Computed values

| compound | symmetry | system | functional | remark | result |
|---|---|---|---|---|---|
| orthorhombic Fe4Ru | Fmmm, #69 | - | DFT-PBEsol | - | E_f 0.14 eV per atom |
| hexagonal TaGaC2 | P6_3mc, #186 | - | DFT (r2SCAN) | - | harmonic mean of the directional hole effective masses 2.560 m0 |
| tetragonal dihafnium nitride (Hf2N) | P4_2/mnm, #136 | - | DFT-PBE | - | V/N 15.5 Å³/atom |
| trigonal ZnCdCaS3 | P3m1, #156 | (0001)-plane biaxial strain: +2% | hybrid DFT (HSE06) | - | computed band gap Eg 2.37 eV |
| cubic ScAgCs2Cl6 | Fm-3m, #225 | - | optB88-vdW | - | V/N 28.6 Å³/atom |
| tetragonal Rh2SrP2 | I4/mmm, #139 | - | DFT (LDA) | - | computed band gap Eg 0.00 eV |
| trigonal Bi2Sn3 | P-3m1, #164 | - | hybrid DFT (HSE06) | - | computed band gap Eg 0.00 eV |
| In3GaSb2As2 | R3m | - | DFT-PBE | - | V/N 31.5 Å³/atom |
| B2 CoHf | Pm-3m | - | DFT-PBEsol | not the ground state; without LO-TO splitting | ω_max(Γ) 170 cm⁻¹ |
| hexagonal In2CaAsP | P6_3mc, #186 | - | SevenNet-0 (machine-learned potential) | - | E_f -0.60 eV per atom |
| chromium vanadate-III | - | under uniaxial strain of -1.5% in the [001] direction | DFT-PBE | - | maximum first-shell bond length around oxygen 2.003 Å; average transverse strain 0.299 % |
| orthorhombic ordered Sn0.125Si0.375Ge0.5 | Amm2, #38 | (010)-plane biaxial strain: -1.2% | MACE-MPA-0 (machine-learned potential) | - | strain energy per atom 2.635 meV atom⁻¹; mean in-plane normal stress in the tension-positive convention -1.526 GPa |
| orthorhombic Mo3HfO8 | Immm, #71 | - | DFT-PBE | - | near-Fermi-level density of states (DOS, window half-width ≈ 0.4 eV) 0.403 states/eV per atom; DOS spin polarization near EF 65.96 % |
| monoclinic V2Li5O6 | Cc, #9 | - | DFT (r2SCAN) | - | net magnetization 0.00 Bohr magnetons per atom |
| cubic AuW | Pm-3m, #221 | - | WC | - | near-Fermi-level density of states (DOS, window half-width ≈ 0.2 eV) 1.268 states/eV per atom; Fermi-surface average of vF 3.750 10⁵ m/s |
| monoclinic silicon carbide (SiC) | Cm, #8 | - | DFT-PBE | - | smallest first-neighbour distance of carbon 1.537 Å; maximum first-shell bond length around carbon 1.655 Å |